Task: estimate the HSE06 result for KYS2 in No. 166 (under biaxial strain of -1% in the (11-20) plane).
Answer: softest optical mode frequency at q = 0 (negative if unstable) 106.3 1/cm

Q: What does LDA give for LiTaN2 in No. 122 (remark: doubtful)?
A: The orientationally averaged effective hole mass (harmonic average) is 1.521 mₑ.